DFT results

Zr₃Mo₃P₂N (P6̄2m) / r²SCAN / B0 209 GPa
Zn2InCr3S8 (R-3m) / HSE / theoretical band gap 2.49 eV
Ta₇W₅ (P4/mmm) / r²SCAN / magnetic moment per atom 0.00 μB/atom
Ag₂HgSnSe₃S (Cm) / r2SCAN+rVV10 / heat of formation -0.27 eV atom⁻¹
AcGaO₃ (Pm3̄m), carriers: holes / HSE06 with spin-orbit coupling where it matters, averaged at 300 K, over all directions / HSE06 mean hole effective mass mh* 1.63 m_0
Hf₂ZrGeO₈ (I4̄2m) / an optimally tuned hybrid with spin-orbit coupling / theoretical band gap 6.65 eV
Ba₂GeP₂ (P2₁/c) / HSE / κL along the highest-κL direction (BTE, HSE06, 300 K) 1.93 W m-1 K-1
Ba₂Mg₃F₁₀ (C2/m) / r²SCAN / mean atomic volume 13.2 Å³/atom
CuCrO4 (P-1) / r2SCAN+U (remark: without scattering by spins) / a-axis lattice thermal conductivity κ_lat at 300 K (r2SCAN+U, phonon BTE) 3.86 W m-1 K-1 / κ_lat,b (300 K, BTE, r²SCAN+U) 4.06 W m-1 K-1 / r²SCAN+U Boltzmann transport lattice thermal conductivity κ_lat along [001] at 300 K 3.20 W m-1 K-1 / r2SCAN+U Boltzmann-transport lattice thermal conductivity κl along the highest-κ direction at 300 K 6.77 W m-1 K-1 / κl,avg (300 K, isotopically pure, BTE, r²SCAN+U) 4.51 W m-1 K-1
CuCdAlTe₃ (Cc), temperature: 300 / r²SCAN / highest principal lattice thermal conductivity (LTC) at 300 K from an r2SCAN phonon BTE calculation 5.17 W m-1 K-1 / isotope-pure κph at T = 300 K, averaged over directions (BTE, r2SCAN) 4.57 W m-1 K-1 / r2SCAN BTE 4ph share of heat-carrying phonon scattering at T = 300 K 14.5 % / cutoff MFP giving half of the total lattice thermal conductivity at 300 K by the BTE with the r2SCAN meta-GGA 168.9 nm / κph,a (300 K, r2SCAN BTE) 4.68 W m-1 K-1 / lattice contribution to the thermal conductivity along b at 300 K (Boltzmann transport, r2SCAN meta-GGA) 4.17 W m-1 K-1
VSb3O7 (P-1) / DD-RSH-CAM with spin-orbit coupling / theoretical DD-RSH-CAM minimum direct gap minus fundamental gap 0.06 eV
Cu2MgSiTe4 (I-4) / r2SCAN+rVV10 / magnetic moment per atom 0.00 μB/atom
Zr₂TiN₃ (Immm) / DFT-LDA / spin-fluctuation repulsion parameter μₛ 0.23
PrAg₂Sn₂ (I4/mmm) / r2SCAN+rVV10, with independent particles / 248 nm k value of the film 2.65 / film n at 248 nm 1.50
AuInAl (P4/nmm) / the bands' velocities (r2SCAN, with PBEsol's spin-orbit correction) / ħω_p (r2SCAN, incl. any SOC correction) 6.71 eV
CuVO₃ (C2/c) / HSE / theoretical direct band gap 1.96 eV / mass density 4.31 g/cm^3 / energy above the convex hull of competing phases 90 meV atom⁻¹